Computed values

## SiO2(101) (α-cristobalite, 4.9 single silanols/nm²), band of the umbrella of CH3 bonded to C (mixed with the wag of CH2 bonded to C and O; 3 modes per cell) at the reacting site after the step O-H* + Hf(OEt)4 → O-Hf(OEt)3* + EtOH, A_cell = 1.6 nm²
DFT (PBEsol) results
remark: not checked against measurements; the product may have lower forms; rough, from few k-points
infrared intensity (per cell, summed over both in-plane directions): 6.8 km/mol